[HSE06] Y₃Cu₄Si₄ (space group C2/m, monoclinic), Co_Cu, 1 in 12 (remark: doubtful): net spin moment of the cell = 1.956 μB, largest spin moment on one atom = 1.902 μB